We ran PBEsol on HSE06 geometries on V_O-Cl_O in corundum (alumina) (charge 0, spin 1/2, about C1 symmetry, nucleus: Al with 5 O at 1.86 to 2.05 Å, 2.43 Å from the atom with the most spin) (remark: the isotropic part lacks core polarization) and found that its ²⁷Al isotropic hyperfine coupling constant is 523 MHz and its ²⁷Al anisotropic hyperfine constant b (A∥ = a + 2b) is 20.1 MHz.